DFT results

Crystal & Case & Method & Remark & E − E(AbbA BccB) [meV per unit cell] & Interlayer distance between facing atomic planes [Å] \\
\hline
bilayer of GaSe-type GaInTe2 (Te-Ga-In-Te from the bottom) in AbbA AbbA stacking & stacking order: bottom → top, anions: uppercase & rev-vdW-DF2 & not checked against measurements; sensitive to the choice of valence shells & 99.00 & 4.164 \\